Calculated properties

B3LYP-D4/C-PCM with 12 explicit outer waters predicts that the uncharged aqueous species [MoO2(C6H5O3)(OH)(H2O)] (octahedral, singlet, ligand bound by 1 carbonyl O and 1 phenolic O; ligand, in any protonation state: maltolate) has a mean bond length from Mo to the ligand's phenolic O of 2.041 Å, a mean bond length from Mo to the ligand's carbonyl O of 2.228 Å, a mean bond length ⟨Mo–O_oxo⟩ of 1.716 Å, an average Mo–OH bond length of 1.881 Å, an average Mo–OH₂ bond length of 2.319 Å and a no. of H-bonds donated to outer H₂O of 3.
B3LYP-D4/C-PCM with 12 explicit outer waters predicts that aqueous [MoO2(C7H5O3)(OH)(H2O)] (octahedral, singlet, ligand bound by 1 carboxyl O and 1 phenolic O, protonated at carboxyl O; ligand, in any protonation state: salicylate) has a mean bond length from Mo to the ligand's phenolic O of 1.967 Å, an average distance from molybdenum to the coordinated carboxyl oxygen of 2.256 Å, a mean bond length ⟨Mo–O_oxo⟩ of 1.711 Å, an average Mo–OH bond length of 1.917 Å, an average Mo–OH₂ bond length of 2.332 Å and a no. of H-bonds donated to outer H₂O of 4.
B3LYP-D4/C-PCM with 12 explicit outer waters predicts that the uncharged aqueous species [MoO2(C6H5O2)2] (octahedral, singlet, ligand bound by 2 phenolic O and 2 phenolic OH, protonated at coordinated phenolic O ×2; ligand, in any protonation state: catecholate) has a mean bond length from Mo to the ligand's phenolic O of 1.962 Å, a mean bond length from Mo to the ligand's phenolic OH of 2.335 Å, a mean bond length ⟨Mo–O_oxo⟩ of 1.704 Å, a no. of H-bonds donated to outer H₂O of 2 and a total number of HBs accepted from the outer solvating waters of 3.